DFT (PBE) gives the (110) surface of ScHfRu2 (space group P4/mmm) (4.6 Å film) a vacuum work function of 4.14 eV.
DFT (PBEsol) gives the (010) facet of AsCoPd (space group Pnma) (film 7.4 angstroms in thickness) a vacuum work function of 4.74 eV.
PBE+rVV10L gives the (010) facet of GeSi3W2 (space group Amm2) (film 9.2 angstroms in thickness) a vacuum work function of 4.48 eV.
vdW-DF-cx gives the (0001) facet of C40 Si2Ta (film 8.7 angstroms in thickness) a vacuum work function of 4.34 eV. In experiments on Si2Ta (P6222), the work function is 4.71 eV (298 K).